Calculated properties

With optB88-vdW, we obtain for ordered PbSi0.25Ge0.75 (space group R3m) an atomic volume of 31.1 Å^3/atom. With DFT (PBEsol), we obtain for Be4SO3 (space group P-43m) an atomic volume of 8.5 Å^3/atom. Calculations on VTaNb2C4 (space group R-3m) with HSE06 hybrid DFT yield an atomic volume of 10.5 Å^3/atom. With HSE06 hybrid DFT, we obtain for PtPd5 (space group Cmmm) an atomic volume of 14.9 Å^3/atom. Calculations on ordered WAl0.5Ga0.5S4 (space group Cm) with PET-OMat-S (machine-learned potential) yield an atomic volume of 19.2 Å^3/atom. With HSE06+D3, we obtain for LaBrI2 (space group Cmcm) (-3% biaxial strain in the (010) plane) an atomic volume of 36.6 Å^3/atom. With HSE06 hybrid DFT, we obtain for ordered InAs0.75P0.25 (space group Pm-3m) an atomic volume of 22.3 Å^3/atom. With DFT-LDA, we obtain for ScNi4Cu (space group F-43m) (at 6 GPa) an atomic volume of 11.3 Å^3/atom.